LiSrSb in P6̄2m by r²SCAN -> electron effective mass 0.32 mₑ
RbAuS in Cmcm by r²SCAN -> electron effective mass 0.55 mₑ
Nb2O3Br4 in C2 by r2SCAN+rVV10 -> electron effective mass 8.66 mₑ
ZrGeO₃ in R3̄ by r²SCAN -> electron effective mass 1.44 mₑ
CaLu₂H₄O₂ in Imm2 by r²SCAN -> electron effective mass 1.48 mₑ
Sr₂GaSbO₆ in R3̄ by r²SCAN -> electron effective mass 0.32 mₑ
CsSrAs in Pnma by r²SCAN -> electron effective mass 0.51 mₑ
scheelite-type yttrium arsenate in I4₁/a by r²SCAN -> electron effective mass 0.55 mₑ
Li5CdO3 in P2/m by r²SCAN -> electron effective mass 1.09 mₑ
CaMg₃Ni₂H₈ in C2/c by r2SCAN+rVV10, without spin-orbit coupling -> electron effective mass 1.12 mₑ
Cs2O in P-3m1 by r2SCAN+rVV10 -> electron effective mass 0.40 mₑ
CaZnSn₂P₄ in I4̄ by r²SCAN -> electron effective mass 0.15 mₑ